Calculated properties

formula	symmetry	theory	remark	median ħω of optical transitions [eV]
cubic Sc2Ge2O7	Fd-3m	LAK	-	9.053
orthorhombic Na2AgAsS4	Pmn21	M08-HX	-	9.964
cubic Ca6SnSiNF	F-43m	HSE06	-	3.046
monoclinic Lu4Te3S2O2	C2	HSE06	doubtful: the k-mesh, or the interpolation on it, may be too coarse	4.950
rhombohedral Sc4SiGe3O14	R-3m	OFR2	-	8.176
orthorhombic Ag3AsS4	Pmn21	HSE06	-	5.724
orthorhombic K2Au4AsPSe8	P222	PBE0	-	6.103
tetragonal Ca4GeTe5	I4/mmm	PBEsol	-	3.359